First-principles data

compound, symmetry, case, theory, remark, result
AuTcSc2, "P4/mmm, No. 123", spin-orbit: if heavy, "the Boltzmann equation for a metal (on r²SCAN's electron-phonon coupling, with PBEsol's spin-orbit correction)", -, "phonon-limited resistivity at 300 K in r2SCAN, with any correction for spin-orbit coupling 16.75 μΩ cm; phonon-limited resistivity at 300 K along the best direction in r2SCAN, with any correction for spin-orbit coupling 12.84 μΩ cm; ratio of the highest to the lowest resistivity by direction in r2SCAN, with any correction for spin-orbit coupling 1.54; mean free path of electrons at 300 K in r2SCAN, with any correction for spin-orbit coupling 11.7 nm; Drude lifetime of the electrons at 300 K 17.6 fs; resistivity at 300 K of a square wire 8 nm wide in r2SCAN, with any correction for spin-orbit coupling 21.9 μΩ cm"
NiMg7O8, "R-3m, No. 166", temperature: 300, r²SCAN+U, -, share of the heat-carrying phonons' scattering that is by four-phonon collisions at 300 K by the Boltzmann equation in r2SCAN+U 8.4 %; free path beyond which half of the heat is carried at 300 K by the Boltzmann equation in r2SCAN+U 22.0 nm; rise in the lattice thermal conductivity in r2SCAN+U at 300 K with one isotope of each element 9.0 %
NiNb4Zr4, "Cmcm, No. 63", -, isotropic Eliashberg theory in PBEsol, relaxed again into space group Fmmm, superconducting temperature by isotropic Eliashberg theory 11.6 K
W5Nb4La4O27, "P4/mmm, No. 123", -, r2SCAN meta-GGA, -, volume 14 Å³/atom
ordered Ba0.8Sr0.2O, "I4/mmm, No. 139", -, HSE06 hybrid DFT, -, magnetic moment 0.0 μB/atom
VMnMgF6, "P42nm, No. 102", temperature: 300, r²SCAN+U, -, share of the heat-carrying phonons' scattering that is by four-phonon collisions at 300 K by the Boltzmann equation in r2SCAN+U 10.7 %; free path beyond which half of the heat is carried at 300 K by the Boltzmann equation in r2SCAN+U 23.2 nm
sodium aluminate, "R-3m, No. 166", temperature: 300, "Boltzmann equation in PET-MAD, on a structure that the potential relaxed and DFT didn't", -, "mean lattice thermal conductivity at 300 K by the Boltzmann equation in a learned potential 21.59 W/(m K); lattice thermal conductivity in its best direction at 300 K by the Boltzmann equation in a learned potential 25.89 W/(m K); lattice thermal conductivity in its worst direction at 300 K by the Boltzmann equation in a learned potential 12.99 W/(m K); ratio of the best direction's lattice thermal conductivity to the worst's at 300 K by the Boltzmann equation in a learned potential 1.99; mean lattice thermal conductivity with one isotope of each element at 300 K by the Boltzmann equation in a learned potential 21.61 W/(m K); mean width of the phonons, as a share of their frequency, at 300 K by the Boltzmann equation in a learned potential 1.13 %"
SnNH3ICl, "P1, No. 1", -, rev-vdW-DF2, -, volume 20 Å³/atom
Sc7La9O24, "P-1, No. 2", -, r2SCAN meta-GGA, -, density 5.85 g/cm³; energy above competing phases 42 meV/atom; cohesive energy 7.07 eV/atom
Ni15O16, "P-1, No. 2", "double counting: following, bands: r2scan, kelvin: 600", r²SCAN+DMFT at 600 K, -, resistivity's change with a tenth of the assumed scattering rate 6 %; paramagnet's power factor at 600 K by DMFT 11.4 μW/(cm K²); paramagnet's electronic thermal conductivity at 600 K by DMFT 2.0 W/(m K)
LiSm2IrO6, P21/c, -, r2SCAN meta-GGA, without scattering by spins, lattice thermal conductivity along a at 300 K by the Boltzmann equation in r2SCAN 3.41 W/(m K); lattice thermal conductivity along b at 300 K by the Boltzmann equation in r2SCAN 3.85 W/(m K); lattice thermal conductivity along c at 300 K by the Boltzmann equation in r2SCAN 3.85 W/(m K); mean lattice thermal conductivity with one isotope of each element at 300 K by the Boltzmann equation in r2SCAN 3.90 W/(m K); lattice thermal conductivity in its best direction at 300 K by the Boltzmann equation in r2SCAN 4.39 W/(m K)
rhombohedral ZnPrPO, -, -, r2SCAN meta-GGA, -, bulk modulus 103 GPa
Pt2IrLaSi, "P4mm, No. 99", -, r2SCAN meta-GGA, -, magnetic moment 0.0 μB/atom
KMg2BiSe, P21/c, (011) surface, r²SCAN+rVV10, may be polar, surface energy 0.5 J/m2
Mg2TlSbO6, "R-3, No. 148", -, AMSET (on r²SCAN's bands), -, mobility of electrons in the photodiode 167.6 cm²/(V s); mobility of holes in the photodiode 4.4 cm²/(V s)
Bi5NiBaNa3, "P4/nmm, No. 129", -, r²SCAN+rVV10, -, magnetic moment 0.0 μB/atom